Calculated properties

Calculations on tetragonal ErAgTe2 [P-421m] (pressure: 1 GPa) with hybrid DFT (HSE06) yield a volume of 28.9 Å3/atom.